| Crystal | System | Theory | Remark | Standard free energy change ΔG° at 25 °C [kJ mol⁻¹] |
|---|---|---|---|---|
| the aqueous conversion of [CeF4(H2O)3]⁻ (capped trigonal prismatic, doublet) to [CeF4(H2O)4]⁻ (dodecahedral, doublet) | balanced by liquid water | ωB97M-V/SMD//B3LYP-D4 with 12 explicit outer waters and a learned potential's vibrations | not checked against measurements; unsure by about 10 kJ/mol | 9.0 |
| the aqueous conversion of [Ce(C2H5O7P2)(H2O)6] (dodecahedral, doublet, ligand bound by 2 phosphoryl O, protonated at alcohol O and phosphoryl O) to [Ce(C2H5O7P2)(H2O)5] (capped trigonal prismatic, doublet, ligand bound by 2 phosphoryl O, protonated at alcohol O and phosphoryl O) | balanced by liquid water; ligand, in any protonation state: 1-hydroxyethane-1,1-diphosphonate | LC-ωPBE-D3(BJ)/SMD//B3LYP-D4 with no outer waters | not checked against measurements | -3.4 |